Computed values

[CCSD(T)//ωB97X-D3(BJ)] gas-phase DEA reaction CF3OH + e⁻ → CF2OH⁻ + F, parent molecule: trifluoromethanol (remark: not checked against measurements): reaction threshold energy from thermochemistry at 0 K = 4.11 eV
[CCSD(T)//ωB97X-D3(BJ)] gas-phase DEA reaction SiFBr + e⁻ → SiF⁻ + Br (remark: not checked against measurements): reaction threshold energy from thermochemistry at 0 K = 3.04 eV
[CCSD(T)//ωB97X-D3(BJ)] the gas-phase ion-pair formation e⁻ + SiH3(OPh) → SiH3⁺ + OPh⁻ + e⁻ (remark: not checked against measurements): reaction threshold energy from thermochemistry at 0 K = 9.81 eV
[PBE0-D3(BJ)//ωB97X-D3(BJ)] reaction BF2Br(g) + e⁻ → BFBr(g) + F⁻(g) (remark: not checked against measurements): reaction threshold energy from thermochemistry at 0 K = 3.77 eV
[r2SCAN-D4//ωB97X-D3(BJ)] gas-phase DEA reaction PbF3 + e⁻ → PbF2⁻ + F (remark: not checked against measurements): reaction threshold energy from thermochemistry at 0 K = 0.40 eV
[CCSD(T)//ωB97X-D3(BJ)] gas-phase electron-impact ion-pair formation CF2ClCF2Cl + e⁻ → CF2Cl⁺ + CF2Cl⁻ + e⁻, parent molecule: 1,2-dichlorotetrafluoroethane (remark: not checked against measurements): reaction threshold energy from thermochemistry at 0 K = 10.31 eV
[ωB97M-V//ωB97X-D3(BJ)] gas-phase ion-pair formation e⁻ + SnCl3(NEtMe) → SnCl3⁻ + NEtMe⁺ (rearranged) + e⁻ (remark: not checked against measurements): reaction threshold energy from thermochemistry at 0 K = 3.60 eV
[r2SCAN-D4//ωB97X-D3(BJ)] the gas-phase ion-pair formation e⁻ + InMe3(PH3) → InMe2(PH3)⁺ + CH3⁻ + e⁻ (remark: not checked against measurements): reaction threshold energy from thermochemistry at 0 K = 7.92 eV
[PBE0-D3(BJ)//ωB97X-D3(BJ)] gas-phase ion-pair formation e⁻ + GaCl2(OiPr) → GaCl2⁻ + OiPr⁺ (rearranged) + e⁻ (remark: not checked against measurements): reaction threshold energy from thermochemistry at 0 K = 6.20 eV
[ωB97M-V//ωB97X-D3(BJ)] gas-phase ion-pair formation e⁻ + TaF4(OtBu) → TaF3(OtBu)⁺ + F⁻ + e⁻ (remark: not checked against measurements): reaction threshold energy from thermochemistry at 0 K = 9.07 eV
[ωB97M-V//ωB97X-D3(BJ)] gas-phase dissociative electron attachment e⁻ + Sn(iPr)(NMe2)2 → Sn(NMe2)2 + iPr⁻ (remark: not checked against measurements): reaction threshold energy from thermochemistry at 0 K = 0.94 eV
[PBE0-D3(BJ)//ωB97X-D3(BJ)] gas-phase dissociative ionization e⁻ + PdCl2(PMe3) → PdCl(PMe3)⁺ + Cl + 2 e⁻ (remark: not checked against measurements): reaction threshold energy from thermochemistry at 0 K = 10.44 eV
[CCSD(T)//ωB97X-D3(BJ)] gas-phase DEA reaction GeBrI + e⁻ → GeBr⁻ + I (remark: not checked against measurements): reaction threshold energy from thermochemistry at 0 K = 1.25 eV
[r2SCAN-D4//ωB97X-D3(BJ)] the gas-phase dissociative ionization e⁻ + MoCl3(NEt2) → MoCl2(NEt2) + Cl⁺ + 2 e⁻ (remark: not checked against measurements): reaction threshold energy from thermochemistry at 0 K = 16.64 eV
[CCSD(T)//ωB97X-D3(BJ)] the gas-phase dissociative ionization e⁻ + i-C4H10 → tBu + H⁺ + 2 e⁻, parent molecule: isobutane: reaction threshold energy from thermochemistry at 0 K = 17.70 eV
[ωB97M-V//ωB97X-D3(BJ)] dissociative ionization of gaseous GeCl3(OH) into GeCl2(OH) + Cl⁺ + 2 e⁻ by electron impact (remark: not checked against measurements): reaction threshold energy from thermochemistry at 0 K = 16.85 eV